Computed values

Ca2W2O7 (space group I41/a, no. 88) / r2SCAN+U / magnetic moment 0.2 μB/atom
BaMgSbF (space group P4/nmm, no. 129) / r2SCAN / shear modulus 25 GPa / Young's modulus 64 GPa
TaNb2Se5 (space group Cmcm) / r2SCAN+rVV10 / volume 21 Å³/atom
Li7O2 (space group I4/mmm, no. 139) / r2SCAN / volume 15 Å³/atom
HfWO5 (space group P-1, no. 2) / r2SCAN / volume 12 Å³/atom
La4GdO7 (space group R-3m, no. 166) / r2SCAN (remark: the magnetic order is undecided) / largest atomic moment 7.12 μB / magnetisation 0.47 T / lead of parallel spins over the best other order 0.0 meV per magnetic atom
NaTlIn4 (space group Immm) / r2SCAN / volume 27 Å³/atom
Ba3SbI3(1 1 0) surface (space group Pm-3m, no. 221) / r2SCAN / surface energy 0.3 J/m2